DFT results

crystal  space group  system  functional  result
Hf7Ge16OsO48  P2  -  r2SCAN  density 5.59 g/cm³; cohesive energy 5.75 eV/atom
LiTaTeO6  P42nm  -  DD-r2SCANH with spin-orbit coupling  excess of the least direct gap over the band gap by DD-r2SCANH 0.21 eV
Mg2VO5  Pnnm  -  r2SCAN+U  energy of formation -2.52 eV per atom
rock-salt SrTe  Fm-3m  -  r2SCAN  energy of formation -2.04 eV per atom
V5B2HSe  I4/mcm  -  r2SCAN  bulk modulus 231 GPa
MgAl3As3Te  Pca21  -  HSE06  energy of formation -0.68 eV per atom
Bi2Ti4O11  C2/c  neutral O vacancy, O-rich  r2SCAN  defect formation energy 3.76 eV
Sc2O2S  P63/mmc  -  HSE06  net moment 0.00 μB per atom
Li2Ni2Ga3  R3m  -  r2SCAN  volume 12.5 Å³ per atom
PdPtCu  P3m1  -  r2SCAN  shear modulus 68 GPa; Young's modulus 184 GPa
Os3IrAlSi3  R-3m  H_i defect  r2SCAN  binding energy of one added H atom -1.93 eV; volume that one added H atom takes up 4.8 Å³; change of the cell's net moment with one H atom added 0.00 μB
(1 1 3)-oriented Na2TbAu2Te4 surface  C2/m  -  r2SCAN  surface energy 0.27 J/m²
Zr8B5AsN4  P-3m1  -  r2SCAN  energy of formation -1.40 eV per atom
Ba2Pd3Ag14  R-3m  -  r2SCAN  net moment 0.00 μB per atom
Ni3GeBi  P-6m2  -  r2SCAN+rVV10  net moment 0.00 μB per atom
(1 1 0)-oriented Li3Ca2PN4 surface  P21/m  -  r2SCAN  surface energy 1.12 J/m²